{"formula": "gallium arsenide (GaAs)", "case": "O at an interstitial site, with the pure elements as reservoirs", "xc": "r2SCAN with HSE06 band edges", "remark": "a lower state may be missing; not checked against measurements", "formation energy with Fermi level in mid gap [eV]": -0.79, "most stable charge with Fermi level in mid gap [e]": 0.00}
{"formula": "aluminum arsenide (AlAs)", "case": "F at an interstitial site, with the pure elements as reservoirs", "xc": "r2SCAN with HSE06 band edges", "remark": "a lower state may be missing; not checked against measurements", "formation energy with Fermi level in mid gap [eV]": -2.88, "most stable charge with Fermi level in mid gap [e]": -1}
{"formula": "ordered Ge0.25Si0.75", "sg": "P-4m2", "case": "substitutional N on the Ge site, an ordered alloy, with the pure elements as reservoirs", "xc": "hybrid DFT (HSE06)", "remark": "not checked against measurements", "formation energy with Fermi level in mid gap [eV]": 1.76, "most stable charge with Fermi level in mid gap [e]": 0.00, "formation energy with Fermi level at valence band top (charge +1) [eV]": 1.46, "formation energy with Fermi level at valence band top (charge 0) [eV]": 1.76, "formation energy with Fermi level at valence band top (charge -1) [eV]": 2.54}
{"formula": "4H-silicon carbide", "case": "Au at an interstitial site, with the pure elements as reservoirs", "xc": "r2SCAN with HSE06 band edges", "remark": "a lower state may be missing; not checked against measurements", "formation energy with Fermi level in mid gap [eV]": 9.89, "most stable charge with Fermi level in mid gap [e]": 1}
{"formula": "wurtzite CdSe", "sg": "P63mc", "case": "P on Cd's site, with the pure elements as reservoirs", "xc": "hybrid DFT (HSE06)", "remark": "not checked against measurements", "formation energy with Fermi level in mid gap [eV]": 2.88, "most stable charge with Fermi level in mid gap [e]": 1, "formation energy with Fermi level at valence band top (charge +3) [eV]": 1.32, "formation energy with Fermi level at valence band top (charge +1) [eV]": 2.09}
{"formula": "ordered Hf0.5Zr0.5O2", "sg": "P21", "case": "substitutional Gd on the Zr site, an ordered alloy, with the pure elements as reservoirs", "xc": "hybrid DFT (HSE06)", "remark": "a hybrid suits this metal reservoir poorly; the guest's 4f shell is frozen; not checked against measurements", "formation energy with Fermi level in mid gap [eV]": 0.98, "most stable charge with Fermi level in mid gap [e]": -1, "formation energy with Fermi level at valence band top (charge +1) [eV]": 2.25, "formation energy with Fermi level at valence band top (charge -1) [eV]": 3.86}
{"formula": "anatase TiO2", "sg": "I41/amd", "case": "interstitial F, with the pure elements as reservoirs", "xc": "rev-vdW-DF2 with HSE06 band edges", "remark": "a lower state may be missing; the guest may have taken a host atom's site; not checked against measurements", "formation energy with Fermi level in mid gap [eV]": -0.77, "most stable charge with Fermi level in mid gap [e]": 1}
{"formula": "tetragonal PbTiO3", "sg": "P4mm", "case": "Ta on Ti's site, with the pure elements as reservoirs", "xc": "hybrid DFT (HSE06)", "remark": "a hybrid suits this metal reservoir poorly; not checked against measurements", "formation energy with Fermi level in mid gap [eV]": 0.14, "most stable charge with Fermi level in mid gap [e]": 1, "formation energy with Fermi level at valence band top (charge +1) [eV]": -1.43, "formation energy with Fermi level at valence band top (charge 0) [eV]": 1.32}
{"formula": "B-Ta2O5", "sg": "C2/c", "case": "interstitial H, with the pure elements as reservoirs", "xc": "r2SCAN with HSE06 band edges", "remark": "a lower state may be missing; not checked against measurements", "formation energy with Fermi level in mid gap [eV]": -0.87, "most stable charge with Fermi level in mid gap [e]": 1}
{"formula": "ceria (CeO2)", "sg": "Fm-3m", "case": "substitutional Nb on the Ce site, with the pure elements as reservoirs", "xc": "r2SCAN with HSE06 band edges", "remark": "not checked against measurements", "formation energy with Fermi level in mid gap [eV]": 1.95, "most stable charge with Fermi level in mid gap [e]": 1}
{"formula": "ordered In0.125Al0.875N", "sg": "Cm", "case": "substitutional Er on the In site, an ordered alloy, with the pure elements as reservoirs", "xc": "rev-vdW-DF2 with HSE06 band edges", "remark": "the guest's 4f shell is frozen; not checked against measurements", "formation energy with Fermi level in mid gap [eV]": -2.17, "most stable charge with Fermi level in mid gap [e]": 0.00}
{"formula": "cubic boron arsenide", "case": "substitutional O on the As site, with the pure elements as reservoirs", "xc": "r2SCAN with HSE06 band edges", "remark": "not checked against measurements", "formation energy with Fermi level in mid gap [eV]": 0.81, "most stable charge with Fermi level in mid gap [e]": 0.00}
{"formula": "rutile germanium dioxide", "sg": "P42/mnm", "case": "substitutional B on the Ge site, with the pure elements as reservoirs", "xc": "r2SCAN with HSE06 band edges", "remark": "not checked against measurements", "formation energy with Fermi level in mid gap [eV]": 1.93, "most stable charge with Fermi level in mid gap [e]": -1}
{"formula": "Al3N4Y", "sg": "Cm", "case": "substitutional C on the Y site, an ordered alloy, with the pure elements as reservoirs", "xc": "r2SCAN with HSE06 band edges", "remark": "not checked against measurements", "formation energy with Fermi level in mid gap [eV]": 3.76, "most stable charge with Fermi level in mid gap [e]": 1}
{"formula": "disilicon dinitride oxide (Si2ON2)", "sg": "Cmc21", "case": "substitutional Ce on the Si site, with the pure elements as reservoirs", "xc": "hybrid DFT (HSE06)", "remark": "a hybrid suits this metal reservoir poorly; not checked against measurements", "formation energy with Fermi level in mid gap [eV]": 1.74, "most stable charge with Fermi level in mid gap [e]": 0.00, "formation energy with Fermi level at valence band top (charge +1) [eV]": 1.29, "formation energy with Fermi level at valence band top (charge 0) [eV]": 1.74, "formation energy with Fermi level at valence band top (charge -1) [eV]": 5.15, "formation energy with Fermi level at valence band top (charge -3) [eV]": 17.33}
{"formula": "ordered GeSe0.75S0.25", "sg": "P-1", "case": "substitutional Hf on the Ge site, an ordered alloy, on the 2i site with 1 S + 2 Se neighbours at a mean 2.53 Å, with the pure elements as reservoirs", "xc": "rev-vdW-DF2 with HSE06 band edges", "remark": "a lower state may be missing; not checked against measurements", "formation energy with Fermi level in mid gap [eV]": -0.84, "most stable charge with Fermi level in mid gap [e]": 2}
{"formula": "zinc-blende Ge0.5Si0.5", "sg": "F-43m", "case": "substitutional Na on the Ge site, with the pure elements as reservoirs", "xc": "rev-vdW-DF2 with HSE06 band edges", "remark": "not converged with the cell's size; not checked against measurements", "formation energy with Fermi level in mid gap [eV]": 3.39, "most stable charge with Fermi level in mid gap [e]": -1}
{"formula": "YAG (YAG)", "sg": "Ia-3d", "case": "substitutional Na on the Y site, with the pure elements as reservoirs", "xc": "hybrid DFT (HSE06)", "remark": "a hybrid suits this metal reservoir poorly; not checked against measurements", "formation energy with Fermi level in mid gap [eV]": 6.59, "most stable charge with Fermi level in mid gap [e]": -2, "formation energy with Fermi level at valence band top (charge -1) [eV]": 11.53, "formation energy with Fermi level at valence band top (charge -2) [eV]": 12.89}
{"formula": "bixbyite indium oxide", "sg": "Ia-3", "case": "Mg at an interstitial site, with the pure elements as reservoirs", "xc": "rev-vdW-DF2 with HSE06 band edges", "remark": "a lower state may be missing; not checked against measurements", "formation energy with Fermi level in mid gap [eV]": -3.18, "most stable charge with Fermi level in mid gap [e]": 2}
{"formula": "zirconium silicate (ZrSiO4)", "sg": "I41/amd", "case": "substitutional Er on the Zr site, with the pure elements as reservoirs", "xc": "rev-vdW-DF2 with HSE06 band edges", "remark": "the guest's 4f shell is frozen; not checked against measurements", "formation energy with Fermi level in mid gap [eV]": 0.52, "most stable charge with Fermi level in mid gap [e]": -1}
{"formula": "wurtzite AlN", "sg": "P63mc", "case": "P on N's site, with the pure elements as reservoirs", "xc": "hybrid DFT (HSE06)", "remark": "not checked against measurements", "formation energy with Fermi level in mid gap [eV]": 4.22, "most stable charge with Fermi level in mid gap [e]": 0.00, "formation energy with Fermi level at valence band top (charge +2) [eV]": 2.73, "formation energy with Fermi level at valence band top (charge +1) [eV]": 3.29, "formation energy with Fermi level at valence band top (charge 0) [eV]": 4.22}
{"formula": "ferroelectric lithium niobate", "sg": "R3c", "case": "substitutional P on the Nb site, with the pure elements as reservoirs", "xc": "r2SCAN with HSE06 band edges", "remark": "not checked against measurements", "formation energy with Fermi level in mid gap [eV]": 3.71, "most stable charge with Fermi level in mid gap [e]": 0.00}
{"formula": "rutile tin dioxide", "sg": "P42/mnm", "case": "substitutional Al on the Sn site, with the pure elements as reservoirs", "xc": "hybrid DFT (HSE06)", "remark": "not checked against measurements", "formation energy with Fermi level in mid gap [eV]": -1.32, "most stable charge with Fermi level in mid gap [e]": -1, "formation energy with Fermi level at valence band top (charge +2) [eV]": -1.50, "formation energy with Fermi level at valence band top (charge +1) [eV]": -1.23, "formation energy with Fermi level at valence band top (charge 0) [eV]": -0.65, "formation energy with Fermi level at valence band top (charge -1) [eV]": 0.11}
{"formula": "GaAl7N8", "sg": "Cm", "case": "Zn on Al's site, an ordered alloy, on the 2a site with 4 N neighbours at a mean 1.90 Å, with the pure elements as reservoirs", "xc": "hybrid DFT (HSE06)", "remark": "not checked against measurements", "formation energy with Fermi level in mid gap [eV]": 3.26, "most stable charge with Fermi level in mid gap [e]": -1, "formation energy with Fermi level at valence band top (charge 0) [eV]": 5.05, "formation energy with Fermi level at valence band top (charge -1) [eV]": 5.87}
{"formula": "inverse spinel zinc orthostannate", "sg": "P4122", "case": "substitutional Ag on the Sn site, with the pure elements as reservoirs", "xc": "rev-vdW-DF2 with HSE06 band edges", "remark": "not checked against measurements", "formation energy with Fermi level in mid gap [eV]": 5.93, "most stable charge with Fermi level in mid gap [e]": 0.00}
{"formula": "wurtzite InN", "sg": "P63mc", "case": "Mg on In's site, with the pure elements as reservoirs", "xc": "rev-vdW-DF2 with HSE06 band edges", "remark": "an unsure finite-size correction; not checked against measurements", "formation energy with Fermi level in mid gap [eV]": -0.09, "most stable charge with Fermi level in mid gap [e]": -1}
{"formula": "cubic strontium titanate", "case": "Al at an interstitial site, with the pure elements as reservoirs", "xc": "hybrid DFT (HSE06)", "remark": "a lower state may be missing; not checked against measurements", "formation energy with Fermi level in mid gap [eV]": -1.47, "most stable charge with Fermi level in mid gap [e]": 3, "formation energy with Fermi level at valence band top (charge +3) [eV]": -6.46}
{"formula": "monoclinic ZrO2", "sg": "P21/c", "case": "As on Zr's site, with the pure elements as reservoirs", "xc": "r2SCAN with HSE06 band edges", "remark": "not checked against measurements", "formation energy with Fermi level in mid gap [eV]": 8.34, "most stable charge with Fermi level in mid gap [e]": -1}
{"formula": "α-alumina", "case": "substitutional C on the O site, with the pure elements as reservoirs", "xc": "hybrid DFT (HSE06)", "remark": "not checked against measurements", "formation energy with Fermi level in mid gap [eV]": 9.57, "most stable charge with Fermi level in mid gap [e]": -1, "formation energy with Fermi level at valence band top (charge +4) [eV]": -1.52, "formation energy with Fermi level at valence band top (charge 0) [eV]": 9.88, "formation energy with Fermi level at valence band top (charge -1) [eV]": 13.62, "formation energy with Fermi level at valence band top (charge -2) [eV]": 19.18}
{"formula": "Dy2O3", "sg": "Ia-3", "case": "Ti on Dy's site, on the 8a site with 6 O neighbours at a mean 2.28 Å, with the pure elements as reservoirs", "xc": "rev-vdW-DF2 with HSE06 band edges", "remark": "the guest's 4f shell is frozen; not checked against measurements", "formation energy with Fermi level in mid gap [eV]": 0.70, "most stable charge with Fermi level in mid gap [e]": 1}
{"formula": "α-arsenic telluride", "case": "substitutional Mg on the As site, on the 4i site with 6 Te neighbours at a mean 2.88 Å, with the pure elements as reservoirs", "xc": "rev-vdW-DF2 with HSE06 band edges", "remark": "not checked against measurements", "formation energy with Fermi level in mid gap [eV]": -1.42, "most stable charge with Fermi level in mid gap [e]": -1}
{"formula": "ordered Sc0.125Al0.875N", "sg": "Cm", "case": "substitutional C on the Sc site, an ordered alloy, with the pure elements as reservoirs", "xc": "rev-vdW-DF2 with HSE06 band edges", "remark": "not checked against measurements", "formation energy with Fermi level in mid gap [eV]": 5.55, "most stable charge with Fermi level in mid gap [e]": 1}